Task: estimate the DFT-r2SCAN result for Y4Pd3Cu [Pmm2, orthorhombic].
Answer: average QTAIM atomic volume of Y 16.6 Å³, average QTAIM atomic volume of Pd 28.7 Å³ and average QTAIM atomic volume of Cu 24.9 Å³

Task: estimate the DFT-r2SCAN result for TlUTeO6 [Imma, orthorhombic].
Answer: average volume per atom 17.4 Å3/atom